Simulation summary

[hybrid DFT (HSE06)] Li2CdSTe in P3m1, trigonal: calculated minimum direct band gap = 2.489 eV
[DFT-PBEsol] Os2Sb2TeS in P-1, -2.4% uniaxial strain along [010]: calculated minimum direct band gap = 0.805 eV